MoPO5 (P4/n), Si substituting for P, 1 in 4 / r2SCAN / total magnetic moment per cell: 3 μ_B / maximum local spin moment: 0.657 μ_B
NiCoSi₂ (100) (Pmn2₁, No. 31), 7.9 Å thick film / PBE / work function: 4.62 eV